## atomic Si adsorbed on Si-terminated CoSi2(111) precovered with 16.1 Si per nm², cell cross-section 1.12 nm^2
rev-vdW-DF2 results
shortest bond from adsorbate Si to surface Si: 2.51 Å

## SiCl2F adsorbed on Si-terminated ZrSi2(021) (axes c < a < b)
rev-vdW-DF2 results
shortest bond from adsorbate Si to surface Si: 2.31 Å
shortest bond from adsorbate Cl to surface Zr: 2.98 Å
F-Si bond length within the adsorbate: 1.60 Å
longest Si-Cl bond length within the adsorbate: 2.11 Å

## SiH3SiH2 adsorbed on the (131) surface of C54-phase TiSi2 with mixed Si/Ti termination (lattice parameters a < b < c)
rev-vdW-DF2 results
remark: an adsorbate has partly split
shortest bond from adsorbate Si to surface Si: 2.51 Å
shortest bond from adsorbate Si to surface Ti: 2.51 Å
shortest bond from adsorbate H to surface Ti: 1.88 Å
longest Si-H bond length within the adsorbate: 1.68 Å
Si-Si bond length within the adsorbate: 2.82 Å

## SiCl2CH3* on Si-terminated NbSi2(10-12)
rev-vdW-DF2 results
shortest bond from adsorbate Si to surface Si: 2.34 Å
shortest bond from adsorbate Cl to surface Nb: 3.08 Å
C-H bond length within the adsorbate: 1.10 Å
C-Si bond length within the adsorbate: 1.86 Å
longest Si-Cl bond length within the adsorbate: 2.13 Å